hydroxylated α-Al2O3(0001), with 15.3 bridging OH per nm², band of the Mo-F stretch of F bonded to Mo (the higher in wavenumber of 2 such; one mode per cell) at the reacting site before the step O-H* + O-MoF5* → (O)2MoF4* + HF (earlier: MoF6 binds at O-H and loses F as HF), 1.4 nm² cell
functional: rev-vdW-DF2
mean length of the stretching bonds: 1.883 Å

ZrN (zirconium(III) nitride) [Fm-3m], in uniaxial strain normal to (111), lateral lattice held
functional: DFT (r2SCAN)
remark: past the first instability in r2SCAN
true tensile stress (at 36% tensile strain): 81.8 GPa
true tensile stress (at 39% tensile strain): 84.0 GPa
true tensile stress (at 42% tensile strain): 85.7 GPa
true tensile stress (at 45% tensile strain): 86.4 GPa
true tensile stress (at 48% tensile strain): 86.0 GPa
true tensile stress (at 51% tensile strain): 84.6 GPa

otherwise clean GaAs(110) surface, reaction CH3* + H* → CH4(g) (recombinative desorption) at two bonded surface atoms (Ga-CH3 and P-H), 1.35 nm² cell
functional: r2SCAN+rVV10
remark: this method missed its lab check on barriers; a higher saddle may lie on the way
activation barrier: 1.85 eV
reverse barrier (from the adsorbed products): 1.85 eV

C [Fd-3m], Y on C's site, net spin 1 μB at charge 0 and 0 μB at charge -1
functional: HISS
remark: this method missed its lab check
transition level above valence band (0/-1): 2.68 eV
transition level below conduction band (0/-1): 3.34 eV

freestanding (001)-oriented ZrO2 thin film 6 cation layers thick, cut from the ferroelectric orthorhombic Pca2_1 phase, polar axis c, 1×2 cell, with 2 × (OH⁻ added on the positive face and H⁺ added on the negative face), doped with 2 Nd for Zr and 1 O vacancy per 53 Å² cell, dopants in the outermost cation layer at the polarization's negative face
functional: r2SCAN+rVV10
remark: not checked against measurements
mean change on doping in the bond vectors of cation layer 1 (counted from the polarization's positive face): 0.00 Å
mean change on doping in the bond vectors of cation layer 2 (counted from the polarization's positive face): 0.01 Å
mean change on doping in the bond vectors of cation layer 3 (counted from the polarization's positive face): 0.02 Å
mean change on doping in the bond vectors of cation layer 4 (counted from the polarization's positive face): 0.07 Å
mean change on doping in the bond vectors of cation layer 5 (counted from the polarization's positive face): 0.29 Å
mean change on doping in the bond vectors of cation layer 6 (counted from the polarization's positive face): 0.98 Å

amorphous Ga2O3, Ga atom (bonded to 4 O; 3.60 Å from the defect) at interstitial H (charge -1; as H on metal; nearest metals Ga at 1.6 Å, Ga at 2.5 Å, Ga at 3.0 Å, Ga at 3.2 Å and Ga at 3.3 Å)
functional: DFT (r2SCAN)
remark: such values missed their lab check; a learned potential made the glass; usually not the lowest form at this charge; includes a lasting rearrangement of the glass
quadrupole coupling C_Q of ⁷¹Ga: 9.1 MHz
field-gradient asymmetry η: 0.37

4H-carborundum [P63mc], sulfur–oxygen defect pair (S_{C}–O_{i}), 4H polytype, charge 0, on the C site with 4 Si at 1.89 Å, atom: Si with 1 O at 1.74 Å, 3 C at 1.88 to 1.94 Å and 1 S at 2.27 Å, 1.7 Å from the defect
functional: HSE06 ΔSCF on r2SCAN geometries
remark: such values missed their lab check; the frozen core may make Si's shifts 10 to 20% too large
core-level Si 2p binding-energy shift (relative to the same site in the perfect crystal): 0.39 eV
core-level Si 2p binding-energy shift (relative to the mean over Si's sites in the perfect crystal): 0.41 eV

interstitial Si near the interface of SiO2 on Si(001) (model 3), 1.0 Å into the amorphous SiO2 from interface 1, bonded to 3 O at charge +2, bonded to 1 H + 3 Si at charge 0
functional: hybrid DFT (HSE06)
remark: one site in one model; shallow levels aren't counted; includes a wider rearrangement of the stack; the defect moves or rebonds away from this site
stable charge across the gap of Si: 0.00 e

gaseous Cr(CO)5(SMe2), name: pentacarbonyl(dimethyl sulfide)chromium
functional: G0W0@ωB97X-D3(BJ)//ωB97X-D3(BJ)
remark: not checked against measurements
binding energy of occupied level 7 (counted from the highest, with levels of like energy grouped): 13.7 eV
binding energy of occupied level 8 (counted from the highest, with levels of like energy grouped): 14.2 eV
binding energy of occupied level 9 (counted from the highest, with levels of like energy grouped): 15.0 eV
binding energy of occupied level 10 (counted from the highest, with levels of like energy grouped): 15.0 eV
binding energy of occupied level 11 (counted from the highest, with levels of like energy grouped): 15.3 eV
binding energy of occupied level 12 (counted from the highest, with levels of like energy grouped): 15.4 eV

reaction Ru(C6H6)(tmm)* → Ru(C6H6)* + tmm* on Ru(0001) precovered with 10.1 O per nm², 1.59 nm² cell, tmm: trimethylenemethane
functional: RPBE//rev-vdW-DF2
remark: the path may rise further; only an estimate, as no saddle converged; the reactant is unbound in this method, so this means little
activation barrier from the adsorbed reactant: 0.51 eV

amorphous In-Ga-Zn-O (In:Ga:Zn = 1:3:6), Zn atom (bonded to 4 O; to 5 O without the defect; 3.78 Å from the defect) at an O vacancy with one H 4.0 Å away (charge -1; as H on metal; the missing O was bonded to 2 Ga and 2 Zn; the metals nearest to the vacant site are Ga at 1.3 Å, Zn at 1.8 Å, Zn at 2.0 Å, Zn at 3.1 Å and Ga at 3.6 Å)
functional: LAK on r2SCAN geometries
remark: such values missed their lab check; a learned potential made the glass; metals trap two of the electrons, and in HSE06 such forms are almost never as stable as charge +1; includes a lasting rearrangement of the glass
quadrupole coupling C_Q of ⁶⁷Zn: -13.7 MHz

N diffusion along the coincidence-site-lattice interface between Rh(111) and β-Si3N4(0001), matched at 25:3 surface cells, rotated by 30°, Si3N4 strained by 2% and 2%
functional: RPBE
remark: the same calculation in r2SCAN missed its lab check; an idealized interface
migration barrier of the interstitial N (along [-101]): 1.39 eV
migration barrier of the interstitial N (along [1-21]): 1.39 eV

one tungsten atom on an unsupported, defect-free monolayer of 1T-PtSe2
functional: RPBE on r2SCAN+rVV10 geometries
remark: the same calculation in r2SCAN+rVV10 missed its lab check; may not be converged; at its deepest site the atom has taken the place of one Pt, which it pushed off
binding energy (at its deepest site, against the free atom, positive if bound): 5.04 eV

an intermediate of the gas-phase reaction Ru(C2H5)Cp(CO)2 + C6H5OH → Ru(OC6H5)Cp(CO)2 + C2H6, singlet, whose only reacting bonds are the old Ru-C and the new H-C, off the path; second reactant: a molecular model of a phenolic hydroxyl; surface modeled: an oxidised carbon mask, or a resist
functional: ωB97M-V//ωB97X-D3(BJ)
remark: not checked against measurements
enthalpy at 298 K relative to the separated reactants: 144.3 kJ/mol

ZrF4(-111) in the β phase, reaction Zr* + F* + H2(g) → ZrH* + HF(g) at a top Zr atom (originally bonded to 6 F), 1.80 nm² cell
functional: RPBE//r2SCAN+rVV10
remark: not checked against measurements
reaction energy of the ligand's uptake: 1.98 eV

bixbyite indium sesquioxide [Ia-3], sodium on the indium site, on the In site with 6 O neighbours at a mean 2.18 Å, net spin 1 μB at charge -1 and 0 μB at charge -2
functional: DD-r2SCAN
remark: one charge is never the lowest (negative U)
mass-weighted displacement ΔQ between the charge states (-1/-2): 3.20 amu^½ Å
largest displacement of an atom between the charge states (-1/-2): 0.17 Å